HSE predicts that a random mixed crystal of Gd0.25Y0.75VO3 [Pnma] has a calculated band gap of 2.39 eV.